With r2SCAN, we obtain for an Y_Si center in Si (relaxed off-site Y configuration, +1 charge state) (remark: rough, as its electronic state depends on the k-points; sensitive to a small gap between the defect's levels) a longitudinal force constant between Y and each of the 2 nearest Si atoms neighboring it or its starting site of 6.3 eV/Å² and an Y–Si stretching force constant for the 3rd to 4th nearest Si among the neighbors of Y and of its initial site of 4.8 eV/Å².